DFT results

Q: What does hybrid DFT (HSE06) give for an Au interstitial defect (Au_i) in corundum (Al2O3) (in its lowest form at each charge) (remark: not checked against measurements)?
A: The change in defect formation energy at -1.5% volumetric strain under hydrostatic deformation, charge state +1, Fermi level at the VBM is 588 meV, the change in defect formation energy at +1.5% volumetric strain under hydrostatic deformation, charge state +1, Fermi level at the VBM is -575 meV, the change in defect formation energy at -2% biaxial strain in the (001) plane for charge state +1, with the Fermi level at the VBM is 1034 meV, the change in defect formation energy at +2% biaxial strain in the (001) plane for charge state +1, with the Fermi level at the VBM is -719 meV, the ΔE_form (-1% strain, uniaxial stress ∥ [100], q = +1, EF at VBM, most stable orientation) is 158 meV and the ΔE_form (+1% strain, uniaxial stress ∥ [100], q = +1, EF at VBM, most stable orientation) is -163 meV.

Task: estimate the hybrid DFT (HSE06) result for Re on a lattice site (Re_Ge) in diamond-cubic Ge (in its lowest form at each charge).
Answer: change in defect formation energy at -1.5% volumetric strain under hydrostatic deformation, charge state -1, Fermi level at the VBM -2 meV, change in defect formation energy at +1.5% volumetric strain under hydrostatic deformation, charge state -1, Fermi level at the VBM 3 meV, E_f(ε) − E_f(0) for charge state q = -1 with EF at the VBM, biaxial strain ε = -2% in the (001) plane, most favorable orientation -117 meV, E_f(ε) − E_f(0) for charge state q = -1 with EF at the VBM, biaxial strain ε = +2% in the (001) plane, most favorable orientation -180 meV, ΔE_form (-1% strain, uniaxial stress ∥ [110], q = -1, EF at VBM, most stable orientation) -71 meV and ΔE_form (+1% strain, uniaxial stress ∥ [110], q = -1, EF at VBM, most stable orientation) -44 meV